tetragonal Co4GaIn5Mn2 (space group I4/mmm); HSEsol (remark: doubtful); energy of mixing from MnCo2Ga3 and MnCo2In3 in the P4/mmm structure: 20.86 meV/atom